Simulation summary

We ran PBEsol on Zr3Fe4Sb2 [P-62m] (+4.5% [11-20] uniaxial strain) and found that its cell volume per atom is 16.6 Å³/atom. When Ga2AlP3 [I-4m2] is calculated with GLLB-SC, the calculated minimum direct band gap is 2.838 eV.